According to G0W0@ωB97X-D3(BJ)//ωB97X-D3(BJ), gaseous Mn(allyl)2 (name: bis(allyl)manganese) (remark: not checked against measurements; a ground state's spin is unsure) has an EB of occupied level 25 (numbered from the HOMO, degenerate levels grouped) of 18.6 eV, an EB of occupied level 26 (numbered from the HOMO, degenerate levels grouped) of 21.4 eV, an EB of occupied level 27 (numbered from the HOMO, degenerate levels grouped) of 24.7 eV and an EB of occupied level 28 (numbered from the HOMO, degenerate levels grouped) of 25.2 eV. According to G0W0@ωB97X-D3(BJ)//ωB97X-D3(BJ), gaseous In(C5Me5)Me (name: methyl(pentamethylcyclopentadienyl)indium) (remark: not checked against measurements) has an EB of occupied level 25 (numbered from the HOMO, degenerate levels grouped) of 26.5 eV.